First-principles data

Calculations on the (023̄) surface of triclinic La₈YSc₇O₂₄ (P1̄) with DFT-r2SCAN yield a VBM depth below vacuum of 5.9 eV.
With DFT-r2SCAN, we obtain for the (131) surface of monoclinic BaSr₅O₆ (C2/m) a VBM depth below vacuum of 3.6 eV.
With r²SCAN+rVV10, we obtain for the (100) surface of griceite (LiF) a VBM depth below vacuum of 8.1 eV. When LiF (Fm-3m) is measured, the ionisation energy is 12 eV (photoemission threshold, Eg + Ea).
With r²SCAN+rVV10, we obtain for the (010) surface of Ba2TaN3 (C2/c) a VBM depth below vacuum of 2.3 eV.
Calculations on the (001) surface of monoclinic Tl₄ThTe₄ (C2/m) with DFT-r2SCAN yield a VBM depth below vacuum of 4.6 eV.
With DFT-r2SCAN, we obtain for the (111) surface of orthorhombic CaTi₂O₅ (Pbam) a VBM depth below vacuum of 6.2 eV.
With DFT-r2SCAN, we obtain for the (101) surface of monoclinic Sn₃SiO₅ (P2₁) a VBM depth below vacuum of 5.1 eV.
Calculations on the (110) surface of thortveitite-type In₂Ge₂O₇ (C2/m) with DFT-r2SCAN yield a VBM depth below vacuum of 7.7 eV.
Calculations on the (110) surface of tetragonal TlAlSe₂ (I4/mcm) with DFT-r2SCAN yield a VBM depth below vacuum of 5.0 eV.
With r²SCAN+rVV10, we obtain for the (0001) surface of Bi4As2Se3 (P-3m1) a VBM depth below vacuum of 5.9 eV.
Calculations on the (102) surface of tetragonal Cu₂InBS₄ (I4̄2m) with DFT-r2SCAN yield a VBM depth below vacuum of 5.4 eV.
With DFT-r2SCAN, we obtain for the (011) surface of orthorhombic MgCrO₄ (Cmcm) (non-spin-polarized) a VBM depth below vacuum of 7.8 eV.
Calculations on the (100) surface of B2AsP (I-42d) with DFT-r2SCAN yield a VBM depth below vacuum of 5.3 eV.
Calculations on the (103) surface of tetragonal Ce₂O₂Te (I4/mmm) with DFT-r2SCAN yield a VBM depth below vacuum of 2.9 eV.
Calculations on the (113̄) surface of triclinic CeHf₇O₁₆ (P1̄) with DFT-r2SCAN yield a VBM depth below vacuum of 6.7 eV.
Calculations on the (0001) surface of TlBiSe2 (R-3m) with DFT-r2SCAN yield a VBM depth below vacuum of 4.3 eV.